DFT-PBEsol run on K₂HgCl₄ [C2/m, no. 12], (0 0 1) face, 13.8 Å film finished: surface formation energy = 0.12 J m-2
r2SCAN+rVV10 run on BaIrNiSi2 [I-4m2], (100) surface, 8.0 Å film finished: surface formation energy = 1.33 J m-2
DFT-r2SCAN run on Cr₄InAlC₂ [P6̄m2, no. 187], (112̄0) face, 5.7 Å film (remark: doubtful: it includes the strain energy of another functional's geometry) finished: surface formation energy = 1.79 J m-2
SOGGA run on Cu₆Zn₅Al [Cmmm, no. 65], (0 1 0) face, 18.9 Å film (remark: doubtful: it includes the strain energy of another functional's geometry) finished: surface formation energy = 1.54 J m-2